Q: What does HSE give for Al4TeSSe2 (P3m1) (remark: doubtful: it includes the strain energy of another functional's geometry)?
A: The Al2TeSe–Al2SSe mixing energy (P-6m2 endmembers as reference) is 26.29 meV atom⁻¹.